DFT results

According to PBEsol+DMFT, FePd2Co5 (I4/mmm) (at 1.5 GPa) has a largest paramagnetic-state d-shell local moment at long times of 1.896 Bohr magnetons and a max. instantaneous d moment of 2.433 Bohr magnetons.